At the r²SCAN level, orthorhombic Zn$_8$Ag$_3$Sr$_3$ (space group Immm, no. 71) shows a second-order elastic constant C$_{44}$ of 23.5 GPa, a second-order elastic constant C$_{55}$ of 19.7 GPa and a second-order elastic constant C$_{66}$ of 33.5 GPa.
According to r2SCAN+rVV10, K3AlAs2 (space group P-1) has a ΔE$_f$ of -0.67 eV per atom.
According to r2SCAN+rVV10, trigonal Pt$_2$La$_4$I$_3$ (space group P-3m1, no. 164) has a volume per atom of 34.0 Å^3/atom.
At the r2SCAN+U level, trigonal UGaRbBr$_6$ (space group P-31c, no. 163) shows an E above hull of 107 meV atom⁻¹ and a mass per unit volume of 3.93 g/cm³.
At the r2SCAN+rVV10 level, tetragonal NbTaAg$_6$S$_8$ (space group P-4m2, no. 115) shows a volume per atom of 27.0 Å^3/atom.
At the r2SCAN+rVV10 shifted to the HSE06 gap level, YInTe2 (space group Pmmn) shows a calculated optical absorption onset relative to E$_g$ of 0.96 eV, an absorption threshold for vertical transitions at α = 10 μm⁻¹ of 2.05 eV, an α at 589 nm (direct transitions only) of 14 per μm and an ideal solar cell efficiency for a 0.5 μm thick absorber with direct absorption only of 3.1 %.
At the r2SCAN+rVV10 level, orthorhombic MnAg$_2$GeSe$_4$ (space group Pmn2$_1$, no. 31) shows a Ge 4p electron count per atom (filled states) of 2.2, a Se 4p electron count per atom (filled states) of 4.7 and a selenium 4p band centre (filled states only, valence band top at zero) of -3.06 eV.
According to r²SCAN, orthorhombic AlCuBaP$_2$ (space group Cmme, no. 67) has a mean Bader atomic volume of barium of 27.4 Å³, a mean Bader atomic volume of copper of 16.7 Å³, a mean Bader atomic volume of aluminum of 6.1 Å³ and a mean Bader atomic volume of phosphorus of 30.9 Å³.